{"compound": "FrBiHgTe₃", "space_group": "Cmcm", "method": "r2SCAN+rVV10", "mean energy of the filled tellurium 5s states measured from the valence band edge [eV]": -10.22, "5p orbital population per Te atom (occupied states)": 4.7, "mean energy of the filled tellurium 5p states measured from the valence band edge [eV]": -1.46}
{"compound": "Fr₂Pu₃O₈(TeO₃)₂", "space_group": "P1̄", "method": "r2SCAN+U", "V_zz(Fr) [×10²¹ V/m²]": -19.4, "EFG asymmetry parameter η at the Fr site": 0.53, "V_zz(Te) [×10²¹ V/m²]": -45.0, "EFG asymmetry parameter η at the Te site": 0.17}
{"compound": "RbLiPa2S5", "space_group": "I4/mcm", "method": "DFT (r2SCAN)", "minimum Li–S interatomic distance [Å]": 2.40, "minimum Pa–S interatomic distance [Å]": 2.72, "minimum Rb–S interatomic distance [Å]": 3.45}
{"compound": "ScZn₄Al", "space_group": "C2/m", "method": "DFT (r2SCAN)", "⟨q_Bader⟩(Sc) [e]": 1.45, "⟨q_Bader⟩(Zn) [e]": -0.49, "⟨q_Bader⟩(Al) [e]": 0.51}